Calculated properties

Compound	Space group	Case	Method	Remark	Result	experiment
Ho5ZnIn4	P4/mmm	(1 1 0) surface	DFT-r2SCAN	-	specific surface energy 1.02 J/m²	-
Ba8Pt7ZrTe8O48	P312	-	r2SCANh	-	computed energy band gap 3.60 eV	-
Zr15GaSi16	C2	-	DFT (LDA)	-	E_f -0.90 eV per atom	-
TlGeI3	Pnma	-	r2SCAN+rVV10	-	bulk modulus 22 GPa	-
Tl2SnCl4F2	C2/m	-	HSE06+D3	-	total magnetic moment per atom 0.00 μB per atom	-
BaZr(BO3)2	R-3c	-	G0W0@r2SCAN	-	computed Eg^QP (G₀W₀) 7.15 eV	-
AgCdGaTe3	I-42d	(106) surface	r2SCAN+rVV10	-	specific surface energy 0.43 J/m²	-
Hf4GeSb7	Pm	-	DFT-r2SCAN	-	volume 23.1 Å³ per atom	-
FeTa2O6	P42/mnm	(100) surface	RPBE	on (100), next to Fe	DFT-RPBE N2 dissociation barrier starting from the gas-phase molecule 5.35 eV; RPBE energy of the N2 dissociation transition state relative to the gas-phase molecule and clean surface 5.354 eV	-
CdGaPS	R3m	(11-20) surface	DFT-r2SCAN	-	specific surface energy 0.61 J/m²	-
double perovskite Pb2MgTeO6	Fm-3m	-	DFT-HSE06	-	ion-clamped dielectric constant 4.86; frequency of the softest optical mode at the Brillouin-zone center -102 cm⁻¹; highest phonon frequency at Γ with the non-analytical term correction 789 cm⁻¹	-
Ag3Sn3Ge2P6	I-43m	-	DFT-HSE06	-	computed energy band gap 1.38 eV	-
Y15AlZr16O56	R-3m	-	DFT-HSE06	-	computed energy band gap 4.23 eV	-
NaBiO2	C2/c	-	DD-RSH-CAM with spin-orbit coupling	-	computed energy band gap 2.72 eV	-
ZrTi2N4	Cmcm	-	DFT-r2SCAN	-	shear modulus of elasticity 167 GPa; elastic modulus 413 GPa	-
Cu2GaAlSe2S2	C2	neutral Ga vacancy (VGa), Ga-rich	r2SCAN+rVV10	-	defect formation energy 3.08 eV	-
CsBiTe2	R-3m	-	r2SCAN+rVV10	-	E_f -0.74 eV per atom	-
heideite (FeTi2S4)	-	-	DFT-r2SCAN	-	crystal density 3.92 g cm⁻³; energy above the convex hull of competing phases 2 meV/atom; cohesive energy (E_coh) 5.02 eV per atom; Fermi-level density of states 0.39 per eV per atom	density = 3.95 g/cm³ (heideite)
GaCrSbO6	P4_2nm	-	r2SCAN+U	-	ΔG(*OH) 1.27 eV; oxygen evolution overpotential η 0.53 V; Gibbs free energy change for converting adsorbed OH to adsorbed O 1.28 eV; abs(ΔG_O* − ΔG_OH* − 1.6 eV) 0.32 eV	-
LiTaTeO6	R3	(01-12) surface	r2SCAN+rVV10	may be polar	specific surface energy 1.59 J/m²	-
Pm2SeO6	P2_1/c	-	DFT-HSE06	4f levels left out	computed lowest direct bandgap 5.04 eV; computed band gap with SOC 4.82 eV	-
Y2Zr3Ge4	Pnma	-	DFT (LDA)	-	E_f -0.98 eV per atom	-
Cd2ZnTe2Se	Cmc2_1	interstitial S atom (S_i)	r2SCAN+rVV10	-	binding energy of a single interstitial S atom -0.93 eV; effective volume of one added sulfur atom 21.9 Å^3; change in the cell's net magnetic moment due to a single sulfur interstitial 0.00 Bohr magnetons	-
Y2Ni4GaGe3	P-4m2	-	r2SCAN+rVV10	-	shear modulus of elasticity 57 GPa; elastic modulus 149 GPa	-
bcc Sr	-	-	r2SCAN+rVV10	-	shear modulus of elasticity 6 GPa; elastic modulus 15 GPa	Sr (Fm-3m): shear modulus = 6.03 GPa; Sr (α (A1), Fm-3m): Young's modulus = 15.7 GPa (298 K)
Ga2Ti7O6	C2/m	(4 0 -1) surface	DFT-r2SCAN	-	WF 4.25 eV	-
Ag2CdSiTe3S	Cm	-	DFT-r2SCAN	-	bulk modulus 46 GPa	-
ordered ZnSe0.5S0.5	R3m	-	DFT-HSE06	-	total magnetic moment per atom 0.00 μB per atom	-
tungstenite (WS2)	P6_3/mmc	(0001) surface	r2SCAN+rVV10	-	specific surface energy 0.19 J/m²	-
zinc blende BeS	F-43m	Te dopant on a S site (TeS)	the study of a defect (r2SCAN, against HSE06's band edges, with one trapped carrier's self-interaction removed)	-	defect formation energy at mid-gap under the most favorable growth conditions 0.94 eV	-
cubic SrVO3	-	-	DFT-HSE06	-	computed energy band gap 0.21 eV	-
La2Pd2Al	C2/c	(1 1 0) surface	DFT-r2SCAN	-	specific surface energy 1.04 J/m²	-